DFT results

PBEsol ΔSCF on r2SCAN+rVV10 geometries gives an O atom (bonded to H and C; donating an H bond to O) of intact adsorbed acetic acid on monoclinic ZrO2(-111) hydroxylated to 4.5 bridged OH groups/nm² (θ = 0.75 nm⁻²) (remark: not checked against measurements; at best metastable, as a reacted form is lower; a bond of the surface opens) a BE(O 1s) − BE(O 1s of O bonded to H and C in gaseous AcOH) of -2.53 eV.

RPBE//rev-vdW-DF2 predicts that CoI2 adsorbed on Si-terminated CoSi2(111) (remark: the same calculation in rev-vdW-DF2 missed its lab check) has a chemisorption or physisorption energy (negative if bound) of -2.62 eV and a formation energy referenced to solid Co and gas-phase HI and H2 of -2.13 eV.

ωB97M-V/C-PCM//B3LYP-D4 gives Si–N bond cleavage in the silicon nitride cluster model Si(OH)3-NH2 by F⁻ with NH4⁺ in aqueous solution (1 M pre-complexed etchant, +3 explicit H2O, associative route) (remark: this method missed its lab check; ωB97M-V's Si-N barriers are far below those from measured etch rates) a ΔG‡ at 25 °C (maximum rise in G from the reactants or any prior minimum) of 50.5 kJ/mol and a log₁₀(k_TST/s⁻¹) per bond (25 °C, [preassociated etchant] = 1 M) of 3.9.

optB88-vdW//r2SCAN+rVV10 predicts that the reaction O-[C5H13O2Si]* + MoOCl4 → O-MoCl4(O[C5H13O2Si])* at a full inhibitor layer of trimethoxy(propyl)silane (bound by Si(nPr)(OMe)3 + H* → SiC5H13O2* + CH4O; 2.8 per nm²), less one molecule per cell, on amorphous SiO2 with 4.1 OH per nm² (1.45 nm² cell) (remark: not checked against measurements; an unconfirmed saddle; one patch of a glass that a learned potential made; the slab has a lower form) has a TS energy relative to separated reactants of 1.32 eV and an activation energy from the adsorbed state of 2.55 eV.

rev-vdW-DF2 with HSE06 band edges gives a Mg interstitial defect (Mg_i) in B-tantala (C2/c, monoclinic) (μ_i = μ_i(pure element) for every species) (remark: a lower state may be missing; not checked against measurements) a formation energy with the Fermi level at midgap of -4.28 eV and an equilibrium charge state for a mid-gap Fermi level of 2 e.

DLPNO-CCSD(T)/CBS//B3LYP-D4 plus ωB97M-V/SMD solvation predicts that the rupture of the Si–N linkage upon OH⁻ attack on Si(NH2)3–N(SiH3)2 (a molecular model of silicon nitride) in aqueous media (associative pathway, 3 additional explicit waters, etchant concentration 1 mol/L) (remark: this method missed its lab check; ωB97M-V's Si-N barriers are far below those from measured etch rates) has a ΔG‡ at 25 °C (maximum rise in G from the reactants or any prior minimum) of 66.4 kJ/mol and a decadic logarithm of the Eyring–Polanyi rate per bond in s⁻¹ at 25 °C with etchant at 1 mol dm⁻³ of 1.2.

r2SCAN gives Ca-substituted polar orthorhombic Hf0.5Zr0.5O2 with Ca on 3.12% of cation sites and 1.56% of the O sites vacant to compensate it ((111)-oriented film at +2% epitaxial strain, biaxial, one Zr16Hf15CaO63 special quasirandom structure, uniform switching through the Pbcm phase, oxygen ions passing through the cation planes) (remark: the same calculation in r2SCAN+rVV10 missed its lab check; real films switch at far lower fields) an intrinsic coercive field from the maximum slope of the switching path, forward of 18.2 MV/cm and an ideal coercive field from the steepest point of the switching energy profile, backward of 17.3 MV/cm.

LAK on r2SCAN geometries gives a Ga atom (bonded to 4 O; 3.28 Å from the defect) at an O vacancy (charge +2; the missing O was bonded to 2 In and 1 Ga; nearest metals In at 2.1 Å, In at 2.3 Å, Ga at 2.7 Å, Ga at 3.3 Å and Ga at 3.9 Å) in low-density amorphous InGaZnO4 (4.75 g/cm³) (remark: such values missed their lab check; a learned potential made the glass) a ⁷¹Ga NMR quadrupolar coupling parameter C_Q of 10.5 MHz.

r2SCAN+rVV10 predicts that the band of the antisymmetric N-C stretch of CH3 bonded to N (mixed with the bend of OH bonded to two Al; rock of CH3 bonded to N; one mode per cell) at the reacting site after the step O-H* + SiMe2(NMe2)2 → O-SiMe2(NMe2)* + HNMe2 on hydroxylated α-Al2O3(0001) (15.3 bridging OH/nm²) (slab model with a cell area of 1.4 nm²) (remark: not checked against measurements; the product may have lower forms) has an infrared intensity per cell for polarization perpendicular to the surface of 0.2 km/mol.

r2SCAN on rescaled RPBE geometries predicts that one carbon atom captured by a single vacancy in nickel (Fm-3m, cubic) (FM) (remark: not checked against measurements; this functional tends to overestimate metals' moments) has a base-10 logarithm of the number of vacancies per host atom needed to bind half of the carbon atoms at 100 °C of -3.3, a base-10 logarithm of the number of vacancies per host atom needed to bind half of the carbon atoms at 400 °C of -2.2 and a base-10 logarithm of the number of vacancies per host atom needed to bind half of the carbon atoms at 800 °C of -1.7.

one-shot HSE06 on r2SCAN+rVV10 orbitals and geometries gives a free-standing (001) film of 6 cation layers cut from tetragonal (P42/nmc) HfO2 (indexed on a 3.6 × 3.6 × 5.2 Å cell, with 1 × (O replaced by 2 F) on each face per 25 Å² cell) (remark: not checked against measurements; the film left that phase as it relaxed, and what it became depends on the search) a slab excess energy over the bulk crystal and isolated HF and H2O at 0 K, divided by the combined area of both faces of -0.321 J/m2, a relative energy ΔE with the bulk m-phase (P21/c) and isolated HF and H2O at 0 K as reference states of 70.5 meV per cation and a reaction energy relative to the bare film per O replaced by 2 F, consuming HF and releasing H2O (negative if favorable) of -2.625 eV.

rev-vdW-DF2 gives a subsurface C interstitial in CoSi(100) (Co/Si termination) (1.3 C atoms/nm², lowest-energy site within 2.15 Å below the surface) a greatest distance moved by a host atom of 0.78 Å and an energy cost of distorting the host lattice of 1.46 eV.

r2SCAN+rVV10 with PBEsol's Born charges and ε∞ gives Ge-substituted rutile TiO2 (1 Ge_Ti per 8-f.u. cell) (monodomain P1 film, (101) orientation, epitaxially clamped to SnO2, axes of the rutile aristotype, constant-strain response at 0 K) (remark: this method missed its lab check; the cell is polar, so this may be a frozen ferroelectric's response; undoped rutile TiO2 comes out much too soft) a minimum eigenvalue of the total (electronic + ionic) dielectric tensor of 55.3, a second-largest eigenvalue of the total (electronic + ionic) dielectric tensor of 61.7 and a largest principal component of the total (electronic + ionic) static dielectric tensor of 87.6.

DD-RSH-CAM gives substitutional Hf (Hf_Ge) in germanium (remark: an unsure finite-size correction; spin-orbit coupling matters here, and is left out; less sure for a partly filled d or f shell; a charge may not be stable; this method missed its lab check) a (0/-1) thermodynamic transition level above the valence band edge of 0.65 eV and a (0/-1) thermodynamic transition level below the conduction band edge of 0.06 eV.

ωB97M-V/SMD//B3LYP-D4 with no outer waters gives [Si(OH)3(H2O)2]⁺ dissolved in water (trigonal bipyramidal, S = 0) a lowest Wiberg index between silicon and a hydroxo ligand of 0.75, a largest Wiberg index between silicon and any coordinated OH⁻ of 0.76, a WBI_min(Si–OH2) of 0.38 and a Si–H₂O Wiberg bond order (highest value) of 0.39.

r2SCAN+rVV10 gives the etch step *IrO + *O → IrO2(g) (the Ir is an adatom, and takes O from the terrace) on Ir(111) whose terrace holds 3.9 O atoms per nm² (in-plane supercell area: 1.02 nm2) (remark: not checked against measurements; a structure isn't fully relaxed) an E(adsorbed product, lowest form found) − E(reactant state) of -0.17 eV.